At the r2SCAN on r2SCAN+rVV10 geometries level, a C atom (in C12H15Hf; bonded to 3 C and Hf; one of 2 alike) of the adsorbed product of the step O-Hf(MeCp)2(OMe)* → O-HfH(MeCp)2* + H2C=O (earlier: Hf(MeCp)2Me(OMe) binds at O-H and loses Me as CH4) on α-cristobalite SiO2(101) with 4.9 Q³ silanols/nm² (surface coverage 0.61 nm⁻²) (remark: the product may have lower forms) shows a ground-state Bader charge of C of -0.14 e, a Bader charge on C in the core-hole state, including the charge of the hole of -1.25 e and an adsorbate Bader electron gain in the core-hole state (overstates charge transfer) of 0.09.

At the r2SCAN on r2SCAN+rVV10 geometries level, a C atom (in C8H8O2Ru; bonded to H, 2 C and Ru; one of 4 alike) of reacted tricarbonyl(1,3-cyclohexadiene)ruthenium (split into C8H8O2Ru (on Ru) and CO (on Ru)) on uncovered (0001) face of ruthenium (surface coverage 0.99 nm⁻²) (remark: other products may be lower; a charge-transfer final state, so the main line may lie higher) shows a Bader charge on C in the core-hole state, including the charge of the hole of -1.15 e and an adsorbate Bader electron gain in the core-hole state (overstates charge transfer) of 0.87.

At the r2SCAN on r2SCAN+rVV10 geometries level, a C atom (bonded to 3 H and O; one of 4 alike) of intact adsorbed Sn(OMe)4 on hydroxylated α-Al2O3(0001), with 15.3 bridging OH per nm² (coverage 0.73 per nm²) shows a ground-state Bader charge of C of 0.55 e, a Bader charge on C in the core-hole state, including the charge of the hole of -0.56 e, an adsorbate Bader electron gain in the core-hole state (overstates charge transfer) of 0.09 and a difference between the highest and lowest initial-state C 1s shifts of like atoms of 0.21 eV.